Experiment gives unstrained PtTe2 (Cd(OH)2 type, P-3m1) a = 4.026, c = 5.221 Å (293 K, X-ray powder diffraction). Experiment gives unstrained PtTe2 (moncheite, P-3m1) a density of 10.16 g/cm³. According to DFT-r2SCAN, 1T-PtTe2 ((0001) biaxial strain, ε = -1%) (remark: doubtful) has a lattice parameter c of 5.636 Å, a D_calc of 9.544 g/cm3 and a strain component in the direction normal to (0001) of 2.860 %.
At the DFT-PBEsol level, KCd2InS4 in I-42m shows a D_calc of 3.920 g/cm3, a mean distance to the closest neighbouring atom of 2.545 Å, an a-axis lattice constant of 6.473 Å, a lattice parameter c of 10.25 Å and an avg. NN distance at the K site (4 neighbors) of 2.977 Å.
According to DFT-HSE06, CuRbCs4Sb2 in R-3m (+1% uniaxial deformation along [1-100]) has a computed VBM–CBM gap of 1.2 eV.
According to DFT-PBEsol, W3MoO12 in Pmm2 (at 8 GPa) has a computed smallest direct gap of 0.353 eV.
At the DFT-HSE06 level, PbHgCu2S3Se in Cm (remark: doubtful: it includes the strain energy of another functional's geometry) shows an E_form of -0.3 eV/atom.
According to MACE-MPA-0 (machine-learned potential), ordered Cd0.8Hg0.2Se in I-4 has a C44 of 19.17 GPa, a Poisson's ratio (Hill) of 0.351, a longitudinal sound speed in the polycrystalline material of 3.121 km/s, a transverse wave speed c_T in a polycrystalline solid of 1.494 km/s and a Debye temperature from elastic wave velocities of 160.1 K.
At the DFT-PBEsol level, TiSTe in I212121 shows a computed VBM–CBM gap of 0.3 eV.
According to PBE0-1/3, Pb5CdSe6 in P-3m1 (at 2 GPa) has a computed smallest direct gap of 1.629 eV.